Computed values

We ran HSE06 on W on Zr's site in monoclinic ZrO2 (P21/c) and found that its highest thermodynamically stable charge state is 2 e and its lowest charge state that is stable is -1 e.
When the loss of CO from RuI(CO)2 to give RuI(CO) in the gas phase is calculated with ωB97M-V//ωB97X-D3(BJ) (remark: not checked against measurements; a ground state's spin is unsure), the BDE at 0 K is 1.95 eV.
We ran r²SCAN-D4//ωB97X-D3(BJ) on the gas-phase dissociative electron attachment e⁻ + GeH2I2 → GeH2I + I⁻ (remark: not checked against measurements) and found that its 0 K thermochemical limit for the reaction is -0.36 eV.
When gaseous RuMeCl3 (name: trichloro(methyl)ruthenium) is calculated with B2GP-PLYP-D3(BJ)//ωB97X-D3(BJ) (remark: not checked against measurements; a ground state's spin is unsure), the vertical IE is 8.97 eV and the adiabatic ionization potential is 8.87 eV.
We ran scalar-relativistic r²SCAN on the boron–selenium neutral-atom pair in isolation (lowest-energy spin-unrestricted solution found) and found that its expectation value of S² at a separation of 0.8 Å is 0.76, its expectation value of S² at a separation of 0.9 Å is 0.75, its expectation value of S² at a separation of 1 Å is 0.75, its expectation value of S² at a separation of 1.1 Å is 0.76, its expectation value of S² at a separation of 1.2 Å is 0.76 and its expectation value of S² at a separation of 1.3 Å is 0.76.
When the reaction HfCp(NMe2)3 → C11H22HfN3* + H* (by C-H scission; HfCp(NMe2)3 = (cyclopentadienyl)tris(dimethylamido)hafnium) at a full inhibitor layer of N,N-dimethylaniline (bound by PhNMe2 → C8H10N* + ½ H2; 2.0 per nm²), less one molecule per cell, on bare W(110) slab (1.48 nm² supercell, gas pressure 10 Pa) is calculated with transition-state theory on rev-vdW-DF2//r²SCAN+rVV10 (remark: not checked against measurements; assumes that the H is carried off; with estimated vibrations), the log10 of the site-normalized net reaction rate in s⁻¹ at 150 °C, with competing channels neglected is 4.1, the log10 of the site-normalized net reaction rate in s⁻¹ at 250 °C, with competing channels neglected is 4.1 and the log10 of the site-normalized net reaction rate in s⁻¹ at 350 °C, with competing channels neglected is 3.6.
We ran LAK + Boltzmann transport with a constant mean free path on NiPd2Te2 (#72) (r²SCAN meta-GGA geometry, axes labelled b, a, c from longest to shortest) (remark: not checked against measurements) and found that its three-axis average of the transverse orbital MR at a field-mean free path product of 100 T nm is 4.4 %, its three-axis average of the transverse orbital MR at a field-mean free path product of 1000 T nm is 76 %, its longitudinal orbital MR (three-axis average, field × mean free path = 100 T nm) is 1.8 % and its longitudinal orbital MR (three-axis average, field × mean free path = 1000 T nm) is 28 %.
When a hexagonal wurtzite Al0.75Sc0.25N(0001) slab between the Ta-terminated (111) surfaces of two TaC electrodes shorted together (film thickness 8 cation planes, less abundant cation ordered in zigzag chains, rock-salt-structured TaC strained in-plane to match the film, atomically sharp interfaces, single-domain state) is calculated with TASK on r²SCAN+rVV10 geometries (remark: not checked against measurements), the out-of-plane internal field E_int in the film (positive if parallel to the polarization) is -5.7 MV/cm.
When the initial complex formed between Al(C2H5)3 and HCOOH in the gas phase before protolytic cleavage to Al(C2H5)2(HCOO) and C2H6 (multiplicity = 1) is calculated with r²SCAN-D4//ωB97X-D3(BJ) (remark: not checked against measurements), the enthalpy at 298 K with respect to the infinitely separated reactants is -88.3 kJ/mol.
We ran HSE06 on r²SCAN geometries on an O atom (bonded to 1 In and 2 Ga; 3.37 Å from the defect) at interstitial H (charge -1; as a hydroxyl; nearest metals Zn at 2.2 Å, Ga at 2.2 Å, Ga at 2.6 Å, Zn at 2.8 Å and In at 3.1 Å) in amorphous InGaZnO4 (a-InGaZnO4) (remark: such values missed their lab check; a learned potential made the glass; metals trap two of the electrons, and in HSE06 such forms are almost never as stable as charge +1; includes a lasting rearrangement of the glass) and found that its ¹⁷O C_Q is 5.06 MHz.
When a Se atom occupying a N lattice site in β-silicon nitride (#176) (lowest formation energy configuration for each q) is calculated with HSE06 (remark: a doubtful state; its two charges lie on unlike sites or axes; not checked against measurements), the ε(+1/-1) − Ev is 3.84 eV, the ∂(ε(+1/-1) − E_VBM)/∂P is 4 meV/GPa and the pressure coefficient of the (+1/-1) transition level relative to the conduction band, as depth below the CBM is 9 meV/GPa.
We ran a collision-limit estimate on PBE0-D3(BJ) with Lindemann falloff on the gas-phase reaction CH3CH(CH3)NH2 → CH3CHCH3 + NH2 (remark: not checked against measurements) and found that its log10 of the upper-bound first-order rate constant (s⁻¹) at 300 °C under 100 Pa of N2 is -11.8.